Calculations on the Co impurity on the (111) surface of Cu [No. 225] (unreconstructed (557) slab with close-packed, square-faceted steps and 12.4 Å terraces, Co embedded in the outermost layer on central terrace Cu sites at 7.6 Å intervals parallel to the step) with LDA on rescaled PBEsol geometries yield a magnetic moment on the Co atom of 1.0 μB.